Calculated properties

## Ga7AlAs8 (space group No. 216), substitutional chlorine on the arsenic site, site 16e of an ordered alloy, 4 Ga neighbours, ⟨d⟩ = 2.46 Å
HSE06 results
shortest Cl–Ga separation, defect charge 0: 2.41 Å
magnitude of the Cl displacement from its lattice site for defect charge 0: 0.97 Å